Calculated properties

At the PBEsol ΔSCF on HSE06 geometries level, an N atom (bonded to 4 Ga at 1.91 to 1.97 Å; 2.4 Å from the defect's centre; 4.3 Å into the GaN from the interface at the Ga face (0001) of GaN) at interstitial H (charge -1; 2.9 Å into the GaN from the interface at the Ga face (0001) of GaN) in a stack of pseudomorphic Al₀.₂₅Ga₀.₇₅N layer on a GaN(0001) substrate (remark: atoms' shifts narrowly missed their lab check; one small model of the interface; the alloy is an ordered stand-in) shows a N 1s binding energy shift referenced to the average in the interior of defect-free GaN of -0.72 eV, a N 1s initial-state shift with respect to the average binding energy in the interior of the GaN without the defect of -0.70 eV and a screening contribution to the N 1s core-level shift, referenced to the average inside the GaN without the defect of -0.02 eV.
According to LAK on r²SCAN geometries, an In atom (bonded to 5 O and 1 H; to 6 O without the defect; 2.40 Å from the defect) at interstitial H (charge -1; as H on metal; nearest metals In at 1.8 Å, In at 2.3 Å, In at 2.4 Å, In at 3.6 Å and In at 3.7 Å) in amorphous In-Zn-O with In:Zn = 5:1 (remark: such values missed their lab check, which had only other elements; a learned potential made the glass; usually not the lowest form at this charge; includes a lasting rearrangement of the glass) has a ¹¹⁵In NQCC (C_Q) of -309 MHz.